At the r²SCAN level, H$_{\mathrm{i}}$-F$_{\mathrm{O}}$ in hafnon (HfSiO$_{4}$) (charge 0, C1 symmetry, local vibrational mode: the 4th highest of 4, a bend or wag of H across its bond to Si, in a phonon gap) shows a fraction of the mode's kinetic energy localized on the defect's H atom of 0.62, a modal KE fraction (nearby O, higher value of 2) of 0.10, a fractional contribution to the mode kinetic energy from a Si neighbour 1.45 Å away from the H of the defect of 0.08, a fraction of the mode's kinetic energy on a nearby O atom (smaller contribution of 2 such atoms) of 0.07, a normalized kinetic energy distribution (KED) weight in the mode for a neighboring O atom 2.52 Å away from the defect's F of 0.04 and a tilt of the defect H atom's oscillation direction away from the c-axis of 42 deg.
According to ωB97X-D3(BJ), gaseous GaOBr⁺ (doublet, cation of: bromooxogallium) has a ZPVE of 0.087 eV.
According to r²SCAN+rVV10, Ru on In's site in In3AlAs4 (P-43m) (an ordered alloy) has a closest ruthenium–arsenic distance, charge state +1 of 2.38 angstrom, a Ru displacement from the ideal lattice site, charge state +1 of 0.02 angstrom, a closest ruthenium–arsenic distance, charge state 0 of 2.40 angstrom and a Ru displacement from the ideal lattice site, charge state 0 of 0.07 angstrom.
According to harmonic transition-state theory on RPBE//rev-vdW-DF2, the elementary step *CHOH → *COH + *H over Sc/Si-terminated ScSi(010) (lattice parameters ordered c < a < b) (remark: the program warned about an electronic state) has a lg(k$_{rev}$/s⁻¹) at 300 °C, site-normalised, unit coverages of 4.6.
According to PBE0-D3(BJ)//ωB97X-D3(BJ), the gas-phase ion-pair formation e⁻ + AlHI2 → AlHI⁺ + I⁻ + e⁻ (remark: not checked against measurements) has a 0 K thermochemical threshold energy of 7.68 eV.
According to harmonic transition-state theory on RPBE//rev-vdW-DF2, the surface reaction CH$_{2}$C(O)CHC(CH$_{2}$)O_ads → CH$_{2}$C(O)CHC(CH)O_ads + H_ads on Ru(0001) with 3.9 × 10¹⁴ cm⁻² of preadsorbed CO (slab area 1.02 × 10⁻¹⁴ cm² per cell) has a log10 of the forward rate coefficient in s⁻¹ at 200 °C of 4.9, a log10 of the forward rate coefficient in s⁻¹ at 300 °C of 6.4, a log10 of the forward rate coefficient in s⁻¹ at 400 °C of 7.5 and a lg(k$_{rev}$/s⁻¹) at 300 °C, site-normalised, unit coverages of 6.7.
According to rev-vdW-DF2, NH on CsCl-type RuSi(110) with mixed Ru/Si termination (slab area 0.97 × 10⁻¹⁴ cm² per cell) has a Φ at 1.0 adsorbates per nm² of 4.83 eV, an average net Bader charge on each adsorbate at 1.0 nm^-2 of -1.09 e, a Φ at 4.1 adsorbates per nm² of 3.99 eV and an average net Bader charge on each adsorbate at 4.1 nm^-2 of -1.12 e.
At the B2GP-PLYP-D3(BJ)//ωB97X-D3(BJ) level, gaseous Mo(O)H2 (name: dihydridooxomolybdenum) (remark: not checked against measurements; a ground state's spin is unsure) shows an adiabatic electron affinity of 1.31 eV and a vertical detachment energy of the anion of 1.31 eV.
According to HSE06-D3(BJ)//r²SCAN+rVV10, the ligand transfer F* + TiCl4 → Cl* + TiFCl3, which hands Cl to a top Al atom (originally bonded to 2 O and 2 F) on fluorinated alpha-Al$_{2}$O$_{3}$(0001), 10.2 F/nm² (periodic surface cell, 1.37 nm² in area) (remark: not checked against measurements; the starting site has a lower form) has an E$_{ads}$ of the reactant prior to reaction (more negative = stronger binding) of -0.92 eV, an energy of reaction between the separated reactants and the separated products of -0.06 eV, a reaction energy before product desorption, relative to the separated reactants of -1.05 eV and a desorption energy of the gaseous reaction product of 0.99 eV.
According to rev-vdW-DF2, SiH2I2 adsorbed on Si-terminated C49-TiSi2(021) (axes a < c < b) (remark: this method missed its lab check on binding energies) has a free energy of adsorption with harmonic vibrational contributions at 200 °C and 10 Pa of 0.80 eV, a free energy of adsorption with harmonic vibrational contributions at 300 °C and 10 Pa of 1.05 eV and a free energy of adsorption with harmonic vibrational contributions at 400 °C and 10 Pa of 1.30 eV.
At the r²SCAN+rVV10 level, the polar Pca2₁ phase of ZrO$_{2}$ with 3.12 cat.% Mg and 6.25 cat.% Ta (zero pressure, one Zr$_{29}$Ta$_{2}$MgO$_{64}$ SQS) shows an effective CN of Ta of 6.6, a mean Ta bond length of 2.045 angstrom, an effective CN of Zr of 6.7, a mean Zr bond length of 2.143 angstrom, an effective CN of Mg of 6.3 and a mean Mg bond length of 2.165 angstrom.
According to HISS, hydrogen interstitial defect in a-In-Ga-O, In/Ga = 2/1 (simulation cell of 180 atoms, sample ID 4, Fermi level at the conduction band bottom, energies vs. ½H$_{2}$) (remark: a learned potential made the glass; not checked against measurements) has a formation energy at the most stable site in charge state +1 of -0.79 eV and a formation energy at the most stable site in charge state -1 (hydride only at charge -1) of 0.10 eV.